First-principles data

orthorhombic ordered Si0.5Ge0.5O2 (Pnc2) by MACE-MPA-0+D3(BJ) (machine-learned potential) -> energy of mixing from GeO2 and SiO2 in the Pbcn structure 12.25 meV/atom
monoclinic ordered Si0.25Ge0.75O2 (P2) by HSE06 hybrid DFT (remark: doubtful: it includes the strain energy of another functional's geometry) -> energy of mixing from GeO2 and SiO2 in the Pbcn structure 12.40 meV/atom